First-principles data

PBEsol predicts that tetragonal Pt$_{4}$Ni$_{3}$Sn (space group I4/mmm) has a near-Fermi-level density of states (DOS, window half-width ≈ 0.2 eV) of 1.234 states/eV per atom, a spin polarisation in the vicinity of the Fermi level of -54.21 %, a Voigt–Reuss–Hill shear modulus of 77.30 GPa, an E$_{Hill}$ of 208.9 GPa, an elastic stiffness constant C$_{11}$ of 322.0 GPa and an elastic stiffness constant C$_{12}$ of 186.2 GPa.

MGGAC gives orthorhombic VPt$_{5}$Ni$_{6}$ (space group Immm) a near-Fermi-level density of states (DOS, window half-width ≈ 0.4 eV) of 1.187 states/eV per atom.

r2SCAN gives monoclinic MnBeTe$_{2}$ (space group Cm) (remark: not the ground state) an average electron effective mass of 1.43 mₑ.

HSE06 predicts that the (110) surface of Pb2CdSeTe2 (space group C2/m) (8.3 Å film) has an ionization energy of 5.09 eV.

PET-MAD-S 1.6 (machine-learned potential) predicts that monoclinic Au$_{3}$CuIn (space group P2$_{1}$/c) has an average volume per atom of 17.3 Å³/atom.

LDA predicts that beta′-TiCu$_{4}$ (1 0 0) (11.6 Å thick film) (remark: doubtful: it includes the strain energy of another functional's geometry) has an E$_{surf}$ of 2.48 J/m2.

r2SCAN predicts that a W$_{Mo}$ center (next to 9 Ge) in monoclinic TaMo$_{3}$Ge$_{7}$Si (space group Pm) (sublattice concentration 1/6) has a lattice constant a of 6.368 Å, a b lattice parameter of 3.440 Å, a cell length c of 8.635 Å, an average distance from the impurity site to the 9 nearest atoms of 2.676 Å and an atomic volume change ΔΩ/Ω$_{0}$ of 0.039 %.

HISS predicts that the (001) surface of CoTeO3 (space group Pnma) (10.5 Å film) (remark: not the ground state) has an ionization energy of 7.07 eV.

OFR2 predicts that a V$_{Ga}^{0}$ center (site 3 of 3) in tetragonal Sr$_{2}$PtPd$_{3}$Ga$_{4}$ (space group P$\bar{4}$m2) (calculated in a cell of 30 atoms) has a near-Fermi-level density of states (DOS, window half-width ≈ 0.4 eV) of 0.462 states/eV per atom.

HSE06 predicts that Zn4Al3InN4O4 (space group P1) has a median energy of optical transitions of 9.752 eV.

r2SCAN gives tetragonal Ag$_{8}$Sb (space group I4/mmm) a near-Fermi-level density of states (DOS, window half-width ≈ 0.2 eV) of 0.256 states/eV per atom.

r2SCAN gives a Pb$_{Hf}$ center in trigonal HfNb$_{5}$C$_{3}$N$_{3}$ (space group P3m1) (sublattice concentration 1/4) a lattice constant a of 3.065 Å, a cell length c of 16.58 Å, an average distance from the impurity site to the 6 nearest atoms of 2.383 Å and an atomic volume change ΔΩ/Ω$_{0}$ of 1.019 %.